Calculated properties

| formula | space group | case | functional | electron-phonon coupling strength λ | electronic MFP λe (T = 300 K) [nm] |
|---|---|---|---|---|---|
| cubic SrMg | Pm-3m, #221 | - | r2SCAN | 0.317 | 8.440 |
| BaLaPt4 | F-43m | on the lattice of CaLaPt4 | r2SCAN | 0.710 | 4.570 |